Simulation summary

formula, symmetry, system, theory, calculated band-gap energy [eV], lab value
cubic barium metatitanate, Pm-3m, "uniaxial [001] strain of +2%, laterally clamped", GW (G0W0@PBE), 3.01, "unstrained BaTiO3 (Pm-3m): band gap 3.41 eV (thermal gap from high-temperature equilibrium conductivity (above 600 C), conductivity minimum vs PO2)"